With DFT (LDA), we obtain for ScAl₃Ga₄S₁₂ (R3, rhombohedral) (remark: doubtful: it includes the strain energy of another functional's geometry) an excess enthalpy over a mechanical mixture of R3c ScGaS₃ and R3c AlGaS₃ of 5.158 meV atom⁻¹.

With DFT-HSE06, we obtain for Sc₃AlGa₄S₁₂ (R3, rhombohedral) (remark: doubtful: it includes the strain energy of another functional's geometry) an excess enthalpy over a mechanical mixture of R3c ScGaS₃ and R3c AlGaS₃ of 6.641 meV atom⁻¹.